First-principles data

Q: What does GGA-PBEsol give for Na2SnI2Cl2 in Cmmm?
A: The average nearest-neighbor distance around Cl (CN = 4) is 2.934 Å.